crystal, space group, system, functional, remark, electron affinity [eV], measured
Ga₂TeSe, Cm, "2D slab, 2 ML", HSE06@PBE, doubtful, 3.73, -
wurtzite CuCl (11-20) surface, P6₃mc, 3.7 Å thin film, HSE06, -, 2.64, -
wurtzite CdS (11-20) surface, P6₃mc, 8.2 Å thin film, HSE06@PBE, -, 3.98, CdS (P63mc): electron affinity 4.5 eV
WSeTe, P-3m1, "sheet, 3 layers", LDA, doubtful, 4.45, -
Al₃P₂As (100) surface, Imm2, 3.9 Å thin film, PBEsol, -, 3.82, -
TiZrS₄ (010) surface, P2₁/m, 7.5 Å thin film, PBE, -, 5.38, -
GaInSe₂, -, "neutral selenium vacancy (next to 1 Ga and 2 In) in a sheet, calculated in a cell of 48 atoms", HSE03, doubtful, 3.64, -
Ba2ZrS4, I4/mmm, "(100) surface, 9.9 Å film", PBEsol, -, 3.33, -